compound; symmetry; system; method; result
BaZn(CO3)2; R-3; -; r²SCAN; calculated electronic band gap 4.54 eV
In₃Te₄; P3̄m1; -; r2SCAN+rVV10; bulk modulus 26 GPa
(100) SiTeS surface; P2₁/c; -; HSE06, as a correction to r2SCAN+rVV10; "E_vac − E_VBM (HSE06) 6.04 eV; E_vac − EC (HSE06) 3.38 eV"
(211) Ti₇HfCa₈O₂₄ surface; I4/m; -; r²SCAN; surface energy per unit area 1.22 J/m^2
Ba₁₆SbP₇O₂₄N₈; Cm; -; DD-r2SCANH with spin-orbit coupling; calculated electronic band gap 5.53 eV
Mg4ZnO5; C2/m; -; r²SCAN; bulk modulus 171 GPa
Zr₃SiO₈; I4̄2m; -; r²SCAN; bulk modulus 228 GPa
(001) ReY₃C₃ surface; Cmcm; -; r²SCAN; vacuum work function 3.29 eV
Ta₂LiN₃; Immm; neutral Va_N, N-rich; r²SCAN; defect formation energy 2.97 eV
Ca2Cd2P3; C2/m; -; a fit to the RPA's screening (on r2SCAN's bands); range-separation parameter μ 1.25 Å⁻¹
alphaII-vanadyl phosphate; -; -; the RPA on parting layers (on PBEsol's orbitals, with r2SCAN+rVV10's spacing and relaxation); RPA exfoliation energy 19.8 meV/Å²
(101̄) SnGaY₂ surface; P2₁/m; -; r²SCAN; H₂O adsorption energy ΔE_ads in the molecular state from r2SCAN -0.89 eV